First-principles data

We ran DFT-PBEsol on Au1 S4 Sb1 Sr2 (space group Pmmm) (at 1.5 GPa) and found that its density of states N(E) averaged over approximately EF ± 0.2 eV is 0.108 states/eV per atom. When C15 TaCo2 (space group Fd-3m) is calculated with LDA (VWN), the density of states N(E) averaged over approximately EF ± 0.2 eV is 1.605 states/eV per atom and the largest local magnetic moment (spin contribution) is 0.000 μB. We ran DFT-r2SCAN on N5 Nb3 Zr2 (space group R-3m) (on the lattice of Ti2Nb3N5) and found that its density of states N(E) averaged over approximately EF ± 0.2 eV is 0.373 states/eV per atom. We ran DFT-PBE on fluorite-type nickel disilicide (-1.5% biaxial strain in the (001) plane) and found that its density of states N(E) averaged over approximately EF ± 0.2 eV is 0.299 states/eV per atom, its average band velocity magnitude at EF is 6.772 10⁵ m/s, its energy difference ΔE with respect to the unstrained lattice is 2.417 meV/atom and its mean biaxial stress (tension positive) is -2.077 GPa.